Computed values

compound  symmetry  system  theory  remark  result
In2NAs  P3m1  (11-20) surface, 5.8 Å film  GGA-PBEsol  -  surface energy 0.48 J/m2
AlP  -  thin film exposing the (110) face, slab thickness of about 10 Å  GGA-PBEsol  -  calculated band gap 0.90 eV
Bi₂O₂Se(101) surface  I4/mmm  d_slab = 7.4 Å  optB88-vdW  doubtful: it includes the strain energy of another functional's geometry  surface energy 0.66 J/m2
Cd₃Pd  -  thin film exposing the (111) face, thickness ≈ 7 Å, Hg substituted for the outermost Cd  GGA-PBEsol  doubtful  density of states within about 0.2 eV of the Fermi level 0.383 states/eV per atom